| Formula | Method | Remark | Diffusion barrier along [-111] [eV] | Diffusion barrier along [1-45] [eV] |
|---|---|---|---|---|
| diffusion of the Al vacancy along the Σ7 (321)[-111] symmetric tilt grain boundary in CsCl-type RuAl | r2SCAN | not checked against measurements | 2.63 | 2.87 |